Calculated properties

At the r2SCAN+rVV10 level, the reaction B2H6(g) → BH3* + BH3(g) (dissociative adsorption) at the two atoms of one dimer (bare Ge and bare Ge) on otherwise H-covered Si0.75Ge0.25(001)-2×1, strained to the lattice of Si (−1.0%) (2.36 nm² cell) (remark: one random arrangement of the alloy; the saddle covers only part of the step) shows a transition-state interatomic distance of the B–Ge bond made in the reaction of 2.53 Å, a transition-state interatomic distance of the B–B bond broken in the reaction of 1.88 Å, a R(B-H) in the transition-state geometry, shorter of the two bonds broken of 1.34 Å, a TS bond length of the longer of the two B–H bonds that are cleaved of 1.76 Å and a lower bound on the imaginary frequency of the transition state of 338 1/cm.
According to r2SCAN+rVV10, the reaction B2H6(g) → BH3* + BH3(g) (dissociative adsorption) at the two atoms of one dimer (bare Ge and bare Ge) on otherwise H-saturated Si(001)(2×1) (in-plane supercell area 2.36 nm²) (remark: the saddle covers only part of the step) has a transition-state interatomic distance of the B–Ge bond made in the reaction of 2.53 Å, a transition-state interatomic distance of the B–B bond broken in the reaction of 1.88 Å, a R(B-H) in the transition-state geometry, shorter of the two bonds broken of 1.34 Å, a TS bond length of the longer of the two B–H bonds that are cleaved of 1.77 Å and a lower bound on the imaginary frequency of the transition state of 338 1/cm.